{"formula": "Y2CH2", "sg": "P-3m1", "case": "boron atom occupying a carbon lattice site, substitution level 1/6", "xc": "r2SCAN", "unit-cell parameter a [Å]": 3.684, "c [Å]": 6.025, "mean dopant–neighbour distance over the 6 closest atoms [Å]": 2.601, "ΔV/V (per-atom volumes) [%]": 1.425}
{"formula": "Si2CGe", "sg": "P-4m2", "case": "arsenic atom occupying a germanium lattice site, substitution level 1/8", "xc": "PBEsol", "unit-cell parameter a [Å]": 3.482, "c [Å]": 9.947, "mean dopant–neighbour distance over the 4 closest atoms [Å]": 2.342, "ΔV/V (per-atom volumes) [%]": -0.165}